diamond cubic Si in Fd-3m, P on Si's site, with the pure elements as reservoirs
functional: HSE06 hybrid DFT
remark: not checked against measurements
formation energy ΔEf with the Fermi level at the center of the bandgap: -0.07 eV
thermodynamically stable charge state at EF = E_VBM + Eg/2: 1 e
formation energy at the VBM for charge state +1: -0.64 eV

amorphous InGaZnO4 of low density (5.53 g/cm³), Ga atom (bonded to 4 O; 3.96 Å from the defect) at interstitial H (charge +1; as a hydroxyl; nearest metals In at 2.7 Å, In at 2.7 Å, Ga at 2.9 Å, In at 3.6 Å and Ga at 4.0 Å)
functional: r2SCAN meta-GGA
remark: not checked against measurements; a learned potential made the glass; without the cell's charged background, about 0.2 eV higher per unit of positive charge; with the core hole its sign may differ
initial-state ΔBE(Ga 1s) vs. the Ga mean in the defect-free film: -0.11 eV
Ga 1s BE shift (initial state only, same atom, defective minus pristine): -0.12 eV

cubic In2O3 (space group Ia-3) in which F replaces 2.08% of the O atoms (9.5×10²⁰ cm⁻³), periodically repeated neutral dopants, lattice constants fixed at the undoped r2SCAN values, no SOC
functional: HSE06 on r2SCAN geometries
remark: not checked against measurements
electron Fermi energy referenced to the conduction band edge: 1.218 eV

gas-phase ion-pair formation e⁻ + 1-C6H12 → nPr⁺ (rearranged) + allyl⁻ + e⁻, parent molecule: 1-hexene, allyl: allyl radical
functional: r2SCAN-D4//ωB97X-D3(BJ)
remark: not checked against measurements
thermochemical onset at 0 K: 9.57 eV

bilayer of α-In2Se3-type Ga2Se3 (fourfold side down) on α-In2Se3-type Ga2Se3 (fourfold side up) in AcBbA CbBaC stacking, stacking listed bottom to top, anions in uppercase
functional: r2SCAN+rVV10
remark: not checked against measurements
E_VBM − E_vac(top) at 0.32 of the way from Γ to M: -6.366 eV
contribution of layer 1 from the bottom to the valence band maximum: 50 %
contribution of layer 2 from the bottom to the valence band maximum: 50 %
Γ-valley conduction band edge Ec relative to the vacuum level on the upper side: -5.117 eV
share of the CBM partial charge density in layer 1 from the bottom: 50 %
share of the CBM partial charge density in layer 2 from the bottom: 50 %

hcp Ti, migration of the Zn_Ti–V_Ti pair, path: the lowest for long-range travel within one plane
functional: DFT (PBEsol)
remark: a rival form or path lies close; this method missed its lab check
activation energy for migration under hydrostatic strain, volume change -1.5%: 0.809 eV
activation energy for migration under hydrostatic strain, volume change +1.5%: 0.767 eV
migration energy at -2% biaxial strain in the (001) plane: 0.906 eV
migration energy at +2% biaxial strain in the (001) plane: 0.641 eV
lowest migration barrier over all orientations with uniaxial stress along [100] giving -1% strain: 0.741 eV
lowest migration barrier over all orientations with uniaxial stress along [100] giving +1% strain: 0.754 eV

gas-phase reaction SeH(NHtBu) → SeH(NH2) + Me2C=CH2
functional: transition-state theory on ωB97M(2)//PBE0-D3(BJ)
remark: not checked against measurements
log10 k_uni (s⁻¹) in the high-pressure limit at 200 °C: -17.3
log10 k_uni (s⁻¹) in the high-pressure limit at 300 °C: -11.8
log10 k_uni (s⁻¹) in the high-pressure limit at 400 °C: -8.0

a-TiO2 slab with 4.1 surface OH per nm², reaction O-H* + Hf(NMe2)4 → O-Hf(NMe2)3* + HNMe2 (Hf(NMe2)4 = tetrakis(dimethylamido)hafnium) at a full inhibitor layer of acetylacetone (enol) (bound by Hacac + OH* → C5H7O2* + H2O; 2.0 per nm²), 1.46 nm² supercell, gas pressure 10 Pa
functional: transition-state theory on optB88-vdW//r2SCAN+rVV10
remark: not checked against measurements; one patch of a glass that a learned potential made; with estimated vibrations
log10 of the net rate per site in s⁻¹ at 150 °C, for this reaction in the absence of competing ones: 0.8
log10 of the net rate per site in s⁻¹ at 250 °C, for this reaction in the absence of competing ones: -0.7
log10 of the net rate per site in s⁻¹ at 350 °C, for this reaction in the absence of competing ones: -1.7